Computed values

* gas-phase dissociation SbEtCl2 → SbCl2 + C2H5: B2GP-PLYP-D3(BJ)//ωB97X-D3(BJ) (remark: not checked against measurements) ΔE_diss(0 K) 2.37 eV
* Ga vacancy with added 3 H near the interface of amorphous SiO2 on amorphous InGaZnO4 (model 2), within non-crystalline InGaZnO4, 2.4 Å from interface no. 1: HISS (remark: one site in one model; includes a wider rearrangement of the stack; an unsure charge correction; not checked against measurements) −ΔE for the capture of 3 free H atoms, EF at the VBM of a-InGaZnO4 16.97 eV
* beta-trisilicon tetranitride, Cr_Si defect, charge 0, spin 1, about Cs symmetry, nucleus: Si with 4 N at 1.73 to 1.74 Å, 2.98 Å from the atom with the most spin: HSE06 (remark: the isotropic part lacks core polarization) isotropic HFCC of ²⁹Si -10.2 MHz, ²⁹Si anisotropic hyperfine parameter b (with A∥ = a + 2b) -1.00 MHz
* lone In atom on free-standing graphene with a triangular tetravacancy (central C and its three neighbours missing) singly H-terminated at its 6 rim sites: RPBE on r2SCAN+rVV10 geometries (remark: not checked against measurements) penetration barrier through the sheet from the landing site 2.25 eV